Ti in No. 229 by DFT (PBE) => density ρ 4.620 g/cm³, ⟨d_NN⟩ 2.817 Å, cell parameter a 3.252 Å, ⟨d⟩ from the Ti site to its 8 NNs 2.817 Å [experiment: density = 4.35 g/cm³ (β (bcc)), a = 3.306 Å (β, bcc, high-temperature phase)]
Na₂Ag₂SeTe in No. 99 by DFT (LDA) => density ρ 5.898 g/cm³, ⟨d_NN⟩ 2.841 Å, cell parameter a 4.281 Å, lattice constant c 7.192 Å, ⟨d⟩ from the Ag site to its 12 NNs 3.013 Å
MnSe in Cmc21 by DFT (PBEsol) => density ρ 4.817 g/cm³, ⟨d_NN⟩ 2.457 Å, cell parameter a 4.053 Å, cell parameter along the b axis 6.834 Å, lattice constant c 6.666 Å, ⟨d⟩ from the Se site to its 4 NNs 2.466 Å [experiment: MnSe (α, NaCl type, Fm-3m): density = 5.47 g/cm³ (X-ray lattice constant)]
InBNAs in No. 156 by rev-vdW-DF2 => density ρ 5.971 g/cm³, ⟨d_NN⟩ 2.114 Å, cell parameter a 2.975 Å, lattice constant c 15.57 Å, ⟨d⟩ from the As site to its 3 NNs 2.031 Å
Ba₂ZrSnO₆ in No. 123 by DFT (PBEsol) => density ρ 6.691 g/cm³, ⟨d_NN⟩ 2.247 Å, cell parameter a 5.870 Å, lattice constant c 4.182 Å, ⟨d⟩ from the Ba site to its 4 NNs 2.935 Å
Zn₂STe in No. 160 by DFT (PBEsol) => density ρ 5.135 g/cm³, ⟨d_NN⟩ 2.400 Å, cell parameter a 4.047 Å, lattice constant c 19.86 Å, ⟨d⟩ from the Zn site to its 4 NNs 2.485 Å
Pb2Sb2O5 in P-3m1 by rev-vdW-DF2 => density ρ 8.183 g/cm³, ⟨d_NN⟩ 2.421 Å, cell parameter a 3.589 Å, lattice constant c 13.42 Å, ⟨d⟩ from the Pb site to its 6 NNs 2.586 Å
BaSrRuHfO₆ in No. 216 by DFT (PBE) => density ρ 7.335 g/cm³, ⟨d_NN⟩ 2.188 Å, cell parameter a 8.162 Å, ⟨d⟩ from the Hf site to its 6 NNs 2.077 Å
ZnCdSnO₃ in No. 99 by r2SCAN+D3(BJ) => density ρ 6.130 g/cm³, ⟨d_NN⟩ 2.127 Å, cell parameter a 3.993 Å, lattice constant c 11.70 Å, ⟨d⟩ from the Zn site to its 4 NNs 2.043 Å
ZrSi in Cmmm by DFT (r2SCAN) => density ρ 5.423 g/cm³, ⟨d_NN⟩ 2.731 Å, cell parameter a 3.920 Å, cell parameter along the b axis 4.899 Å, lattice constant c 3.805 Å, ⟨d⟩ from the Zr site to its 12 NNs 2.990 Å [experiment: ZrSi (orthorhombic): density = 5.66 g/cm³]
cubic KPbCl₃ by DFT (r2SCAN) => density ρ 3.253 g/cm³, ⟨d_NN⟩ 3.057 Å, cell parameter a 5.646 Å, ⟨d⟩ from the Cl site to its 2 NNs 2.823 Å
wurtzite HgTe in No. 186, optimized starting from the Cmc2_1 phase by DFT (PBEsol) => density ρ 7.867 g/cm³, ⟨d_NN⟩ 2.821 Å, cell parameter a 4.602 Å, lattice constant c 7.553 Å, shortest interatomic distance involving Hg 2.821 Å [experiment: HgTe (F-43m): density = 8.079 g/cm³ (single crystal, 290 K)]
GeS2 in Pa-3 by PBE+D3(BJ) => density ρ 4.278 g/cm³, ⟨d_NN⟩ 2.442 Å, cell parameter a 5.966 Å, shortest interatomic distance involving Ge 2.442 Å [experiment: GeS2 (orthorhombic, Fdd2): density = 3.01 g/cm³ (298 K)]
CuBiSe2 in R3m by DFT (PBEsol) => density ρ 6.883 g/cm³, ⟨d_NN⟩ 2.518 Å, cell parameter a 4.076 Å, lattice constant c 21.65 Å, mean first-shell distance ⟨R⟩ for the Se site 2.394 Å
Fe₃GaC in No. 221 by DFT (PBEsol) => density ρ 7.945 g/cm³, ⟨d_NN⟩ 2.022 Å, cell parameter a 3.735 Å, ⟨d⟩ from the Ga site to its 12 NNs 2.641 Å
CdHgSSe in No. 156 by DFT (PBEsol) => density ρ 6.569 g/cm³, ⟨d_NN⟩ 2.558 Å, cell parameter a 4.234 Å, lattice constant c 6.903 Å, ⟨d⟩ from the Hg site to its 4 NNs 2.594 Å